Computed values

Q: What does DFT (r2SCAN) give for GaIn2Mg3 in Cmmm, #65?
A: The lattice parameter a is 4.486 Å, the b lattice parameter is 13.39 Å, the c is 8.514 Å, the mass per unit volume is 4.835 g/cm3, the mean nearest-neighbour distance is 3.015 Å and the shortest interatomic distance d_min is 2.943 Å.

Q: What does MS1 give for CaN2Si in I-42d, #122?
A: The average electron effective mass is 1.27 m₀.

Q: What does DFT (LDA) give for AgAu3Sn3 in R-3, #148?
A: The mean density of states in a window of roughly ±0.4 eV centred on E_F is 0.352 states/eV per atom.

Q: What does hybrid DFT (HSE06) give for La2Ni3PdAu3 in Cm?
A: The calculated bandgap energy is 0.00 eV.

Q: What does DFT (PBEsol) give for Mn4AlC2As in P-6m2?
A: The lowest zone-center optical phonon frequency (negative if imaginary) is 92.69 cm⁻¹.

Task: estimate the HISS result for the (110) surface of RuFeP4 in P2/m (7.3 Å film).
Answer: IP 5.19 eV

Q: What does hybrid DFT (HSE06) give for a sheet of Ge2SeTe in R3m (1 layer)?
A: The calculated E_g (direct) is 1.658 eV.

Task: estimate the DFT (PBEsol) result for GePbRb2Se4Sn in Cm, #8.
Answer: E_mix (ref. Rb2PbSn2Se4 and Rb2PbGe2Se4, both C2/m) -3.561 meV per atom

Task: estimate the DFT (r2SCAN) result for a neutral Nb antisite on the Hf site in C3Hf2Nb in P-3m1, #164 (calculated in a cell of 24 atoms).
Answer: mean outward NN displacement Δr around the defect -0.025 Å and largest host-atom relaxation distance 0.027 Å

Q: What does r2SCAN+rVV10 give for a neutral N vacancy (site 1 of 2) in BN in P-6m2 (48-atom cell, B-rich)?
A: The defect formation enthalpy ΔH_f is 5.35 eV.

Q: What does DFT (PBEsol) give for Er substituting for Y in double perovskite Ba2YSbO6 in Fm-3m (1 in 4)?
A: The total spin magnetic moment of the cell is 3 μ_B and the maximum site-projected spin moment is 2.851 μ_B.

Q: What does r2SCAN+SOC give for a neutral vacancy on the Zn sublattice (site 2 of 5) in GaLa2Zn7 in P-4m2, #115 (calculated in a cell of 30 atoms)?
A: The mean density of states in a window of roughly ±0.4 eV centred on E_F is 0.551 states/eV per atom.